1. H-terminated Si(111) (one H per top-layer Si atom), surface Si atom (bonded to 3 Si, and to F of the adsorbate; 0.1 Å below the adsorbate-free surface's top heavy atom) beside reacted XeF2 (split into Xe (with no bond to the surface), F (on Si) and HF (with H from the slab, with no bond to the surface)), coverage 0.87 per nm²: r2SCAN on r2SCAN+rVV10 geometries (remark: other products may be lower) Bader effective charge of silicon in the ground state 0.62 e, final-state Bader charge of Si, including the core-hole charge -0.40 e
2. bare alpha-Al₂O₃ (0001), Si atom (in H5Si2; bonded to 3 H and Si) of reacted Si2H6 (split into H5Si2 (on O) and H (on Al)), coverage 0.73 per nm²: r2SCAN on r2SCAN+rVV10 geometries (remark: other products may be lower) Bader effective charge of silicon in the ground state 1.91 e, final-state Bader charge of Si, including the core-hole charge 0.87 e, Bader electrons gained by the adsorbate upon core-hole creation (overestimates the charge transfer) 0.24
3. adsorbate-free CoSi₂(111) cut to expose an intact Si-Co-Si sandwich layer, surface Si atom (bonded to 3 Co and 2 Si, and to N of the adsorbate; level with the adsorbate-free surface's top heavy atom) beside reacted trisilylamine (split into H7NSi3 (on Co and Si), H (on Co) and H (on Co and Si)), coverage 0.91 per nm²: r2SCAN on r2SCAN+rVV10 geometries (remark: other products may be lower) Bader effective charge of silicon in the ground state 1.09 e, final-state Bader charge of Si, including the core-hole charge 0.13 e
4. amorphous InGaZnO₄ surface at a coverage of 6.9 OH per nm², Si atom (in Cl4Si2; bonded to Cl and Si, and to 2 O of the surface) of the adsorbed product of the step O-H* + O-Si(SiCl3)Cl2* → (O)2Si(SiCl3)Cl* + HCl (earlier: Si2Cl6 binds at O-H and loses Cl as HCl; SiCl3 = trichlorosilyl), coverage 0.86 per nm²: r2SCAN on r2SCAN+rVV10 geometries (remark: one small patch, and a learned potential made the glass; the surface is metastable, as it has a lower form; the product may have lower forms) Bader effective charge of silicon in the ground state 2.57 e, final-state Bader charge of Si, including the core-hole charge 1.91 e, Bader electrons gained by the adsorbate upon core-hole creation (overestimates the charge transfer) 0.47
5. 4H-SiC [P6₃mc], B-F pair (B_C–Fᵢ), 4H polytype, charge 0, on the C site with 4 Si at 1.89 Å: r2SCAN average Bader charge of 2 Si atoms 3.3 Å from the defect center 2.73 e, Bader charge on a single C atom at 3.4 Å from the defect centre -2.77 e, Bader charge on a single Si atom at 3.5 Å from the defect centre 2.72 e, average Bader charge of 2 C atoms 3.5 Å from the defect center -2.73 e, Bader charge on a single Si atom at 4.7 Å from the defect centre 2.73 e, Bader charge on a single C atom at 4.8 Å from the defect centre -2.73 e
6. amorphous SiO₂ surface at a coverage of 4.1 OH per nm², surface Si atom (bonded to 3 O, and to C of the adsorbate; 1.2 Å below the adsorbate-free surface's top heavy atom) beside reacted C2H4 (inserted into a surface Si-O bond), coverage 0.69 per nm²: r2SCAN on r2SCAN+rVV10 geometries (remark: one small patch, and a learned potential made the glass; the surface is metastable, as it has a lower form; other products may be lower) Bader effective charge of silicon in the ground state 3.12 e, final-state Bader charge of Si, including the core-hole charge 2.96 e
7. beta-Si3N4 [P63/m], C on Si's site next to P on Si's site, charge -3: r2SCAN Bader charge on a single Si atom at 3.9 Å from the defect centre 3.07 e, Bader charge on a single N atom at 4.0 Å from the defect centre -2.23 e, Bader charge on a single Si atom at 4.8 Å from the defect centre 3.07 e, Bader charge on a single Si atom at 5.0 Å from the defect centre 3.08 e
8. Ru(0001), with a quarter layer of O in hcp hollows (2×2), Si atom (in Cl2Si; bonded to 2 Cl, and to O and Ru of the surface) of reacted SiCl4 (split into Cl2Si (on O and Ru) and 2 × Cl (on Ru)), coverage 0.99 per nm²: r2SCAN on r2SCAN+rVV10 geometries (remark: other products may be lower) Bader effective charge of silicon in the ground state 2.26 e, final-state Bader charge of Si, including the core-hole charge 1.65 e, Bader electrons gained by the adsorbate upon core-hole creation (overestimates the charge transfer) 1.20
9. sinoite (Si₂N₂O), O vacancy (V_O), charge +2: r2SCAN (remark: the vacancy's electrons may be shared out unevenly) average Bader charge of 2 Si atoms 3.7 Å from the defect center 3.13 e
10. bare TiN (100) substrate, Si atom (bonded to 3 Cl, and to N of the surface) of intact adsorbed Si2Cl6, coverage 0.86 per nm²: r2SCAN on r2SCAN+rVV10 geometries (remark: partly dissociated, with a bond stretched by over 18%) Bader effective charge of silicon in the ground state 1.51 e, final-state Bader charge of Si, including the core-hole charge 1.16 e, Bader electrons gained by the adsorbate upon core-hole creation (overestimates the charge transfer) 0.95
11. TaN [P-6m2], vacancy-mediated Si diffusion, on Ta's site, paired with a vacancy of Ta: r2SCAN (remark: a structure wasn't relaxed in its final electronic state) Bader charge on Si at the saddle point 1.13 e, local magnetic moment on Si in the transition state 0.0 μB, transition-state relaxation volume -1.0 Å3, nearest silicon-nitrogen distance at the transition state 1.96 Å
12. bare, unpassivated NiSi(010) (space group No. 62, Pnma setting, b shortest), surface Si atom (bonded to 4 Ni and Si, and to Si of the adsorbate; 0.1 Å above the adsorbate-free surface's top heavy atom) beside intact adsorbed SiHCl3, coverage 0.89 per nm²: r2SCAN on r2SCAN+rVV10 geometries (remark: the thin slab distorts; the surface is metastable, as it has a lower form; at best metastable, as a reacted form is lower) Bader effective charge of silicon in the ground state 0.40 e, final-state Bader charge of Si, including the core-hole charge -0.65 e